Simulation summary

MgNb$_{2}$Co$_{3}$Sb$_{3}$ in Cc | r2SCAN shifted to the HSE06 gap | refractive index at 589 nm nearly normal to the ab plane 5.78 | index of refraction at 8° to the a-axis for a wavelength of 589 nm 5.93 | n (E ∥ b, λ = 589 nm) 6.00
Y$_{2}$InNpO$_{8}$ in Cmmm | r2SCAN shifted to the HSE06 gap with spin–orbit coupling | a-axis refractive index at 589 nm 2.19 | n (E ∥ b, λ = 589 nm) 2.09 | refractive index along the c axis at 589 nm 2.26
LaAl$_{3}$AmO$_{7}$ in P2$_{1}$ | r2SCAN shifted to the HSE06 gap | refractive index (589 nm, nearly ⊥ bc plane) 2.03 | n (E ∥ b, λ = 589 nm) 2.10 | refractive index at 9° from [001] at a wavelength of 589 nm 2.20
In$_{4}$SnS$_{7}$ in Pc | r2SCAN+rVV10 shifted to the HSE06 gap | a-axis refractive index at 589 nm 2.50 | n (E ∥ b, λ = 589 nm) 2.51 | n(589 nm, E ⊥ ab) 2.59
Sr$_{2}$CuSi$_{2}$O$_{7}$ in P$\bar{4}$2$_{1}$m | r2SCAN shifted to the HSE06 gap | refractive index at 589 nm (E ⊥ c) 1.68 | refractive index along the c axis at 589 nm 1.64
Tl$_{3}$AgI$_{5}$ in P$\bar{6}$2c | r2SCAN+rVV10 shifted to the HSE06 gap | refractive index at 589 nm (E ⊥ c) 2.65 | refractive index along the c axis at 589 nm 2.42
CoSeO3·H2O in P21/c | r2SCAN+U+rVV10 shifted to the HSE06 gap | n(589 nm, E ⊥ ab) 1.76 | a-axis refractive index at 589 nm 1.86 | n (E ∥ b, λ = 589 nm) 1.91
HgGaTeCl in P3m1 | r2SCAN+rVV10 shifted to the HSE06 gap | refractive index at 589 nm (E ⊥ c) 2.90 | refractive index along the c axis at 589 nm 2.71
NaCr(SO$_{4}$)$_{2}$ in P$\bar{3}$ | r2SCAN+U shifted to the HSE06 gap | refractive index at 589 nm (E ⊥ c) 1.70 | refractive index along the c axis at 589 nm 1.71
Ho$_{2}$SiO$_{4}$S in Pbcm | r2SCAN shifted to the HSE06 gap | a-axis refractive index at 589 nm 2.10 | n (E ∥ b, λ = 589 nm) 2.12 | refractive index along the c axis at 589 nm 2.10
K$_{2}$LiIrH$_{6}$ in P$\bar{3}$m1 | r2SCAN shifted to the HSE06 gap with spin–orbit coupling | refractive index at 589 nm (E ⊥ c) 1.76 | refractive index along the c axis at 589 nm 1.81
K$_{2}$AtF in P4/nmm | r2SCAN+rVV10 shifted to the HSE06 gap | refractive index at 589 nm (E ⊥ c) 1.76 | refractive index along the c axis at 589 nm 1.74
TlIn₂TiI₆ in P1 | r2SCAN+U+rVV10 shifted to the HSE06 gap | refractive index at 54° from [001] at a wavelength of 589 nm 2.53 | index of refraction at 23° to the b-axis for a wavelength of 589 nm 2.60 | index of refraction at 43° to the a-axis for a wavelength of 589 nm 2.73
NbF$_{5}$ (niobium(V) fluoride) in Pnma | r2SCAN+rVV10 shifted to the HSE06 gap | a-axis refractive index at 589 nm 1.57 | n (E ∥ b, λ = 589 nm) 1.56 | refractive index along the c axis at 589 nm 1.58
MnPd$_{2}$F$_{8}$ in C2/c | r2SCAN+U shifted to the HSE06 gap | n (E ∥ b, λ = 589 nm) 2.11 | refractive index at 18° from [001] at a wavelength of 589 nm 2.64 | index of refraction at 38° to the a-axis for a wavelength of 589 nm 2.77
Sr6Au(CN2)2N3 in P21212 | r2SCAN shifted to the HSE06 gap | a-axis refractive index at 589 nm 2.77 | n (E ∥ b, λ = 589 nm) 2.25 | refractive index along the c axis at 589 nm 2.26
C$_{4}$H$_{10}$N$_{2}$S in P2$_{1}$/c | r2SCAN+rVV10 shifted to the HSE06 gap | refractive index (589 nm, nearly ⊥ bc plane) 1.67 | n (E ∥ b, λ = 589 nm) 1.75 | refractive index at 3° from [001] at a wavelength of 589 nm 1.81
HoMo$_{2}$SbO$_{9}$ in C2/c | r2SCAN shifted to the HSE06 gap | refractive index at 60° from [001] at a wavelength of 589 nm 2.09 | n (E ∥ b, λ = 589 nm) 2.10 | index of refraction at 26° to the a-axis for a wavelength of 589 nm 2.13
BiAsO4 in P21/c | r2SCAN shifted to the HSE06 gap with spin–orbit coupling | n (E ∥ b, λ = 589 nm) 2.17 | n(589 nm, E ⊥ ab) 2.19 | a-axis refractive index at 589 nm 2.23 [observed: refractive index 2.2 (rooseveltite, at 589 nm)]
Ag$_{2}$S (disilver sulfide) in Ama2 | r2SCAN shifted to the HSE06 gap | a-axis refractive index at 589 nm 2.76 | n (E ∥ b, λ = 589 nm) 2.92 | refractive index along the c axis at 589 nm 2.95 [observed: Ag2S (P21/c): refractive index 3.55 (at 589 nm)]
ZnGa$_{2}$Te$_{4}$ (zinc gallium telluride) in I$\bar{4}$2m | r2SCAN shifted to the HSE06 gap with spin–orbit coupling | refractive index at 589 nm (E ⊥ c) 3.49 | refractive index along the c axis at 589 nm 3.54
Cs2CdCl3F in Immm | r2SCAN+rVV10 shifted to the HSE06 gap | a-axis refractive index at 589 nm 1.66 | n (E ∥ b, λ = 589 nm) 1.71 | refractive index along the c axis at 589 nm 1.71
TlPb$_{2}$YBr$_{8}$ in P2/m | r2SCAN+rVV10 shifted to the HSE06 gap | refractive index at 20° from [001] at a wavelength of 589 nm 2.13 | index of refraction at 21° to the a-axis for a wavelength of 589 nm 2.14 | n (E ∥ b, λ = 589 nm) 2.18
SrYAgCl6 in P-31c | r2SCAN+rVV10 shifted to the HSE06 gap | refractive index at 589 nm (E ⊥ c) 1.77 | refractive index along the c axis at 589 nm 1.76
RbZn$_{2}$(HPO$_{4}$)(PO$_{4}$) in P$\bar{1}$ | r2SCAN shifted to the HSE06 gap | refractive index at 42° from [001] at a wavelength of 589 nm 1.53 | index of refraction at 28° to the a-axis for a wavelength of 589 nm 1.54 | index of refraction at 24° to the b-axis for a wavelength of 589 nm 1.55
SrYAgSe3 in P21/m | r2SCAN+rVV10 shifted to the HSE06 gap | refractive index at 17° from [001] at a wavelength of 589 nm 2.72 | index of refraction at 32° to the a-axis for a wavelength of 589 nm 2.76 | n (E ∥ b, λ = 589 nm) 2.82
CdTiTeO6 in P-31c | r2SCAN shifted to the HSE06 gap | refractive index at 589 nm (E ⊥ c) 2.14 | refractive index along the c axis at 589 nm 2.00
FrMo$_{3}$O$_{8}$ in P$\bar{3}$m1 | r2SCAN+U shifted to the HSE06 gap | refractive index at 589 nm (E ⊥ c) 2.29 | refractive index along the c axis at 589 nm 2.14
SrAgCoF$_{6}$ in P4$_{2}$nm | r2SCAN+U shifted to the HSE06 gap | refractive index at 589 nm (E ⊥ c) 1.77 | refractive index along the c axis at 589 nm 1.66
K$_{2}$LiMnO$_{4}$ in C2/m | r2SCAN+U shifted to the HSE06 gap | n (E ∥ b, λ = 589 nm) 1.85 | index of refraction at 16° to the a-axis for a wavelength of 589 nm 1.85 | refractive index at 16° from [001] at a wavelength of 589 nm 1.87
Mg$_{3}$UN$_{4}$ in I4/mmm | r2SCAN shifted to the HSE06 gap | refractive index at 589 nm (E ⊥ c) 2.58 | refractive index along the c axis at 589 nm 2.64
C$_{6}$H$_{16}$N$_{6}$O$_{6}$ in P2$_{1}$/c | r2SCAN+rVV10 shifted to the HSE06 gap | index of refraction at 19° to the a-axis for a wavelength of 589 nm 1.47 | n (E ∥ b, λ = 589 nm) 1.82 | refractive index at 27° from [001] at a wavelength of 589 nm 1.84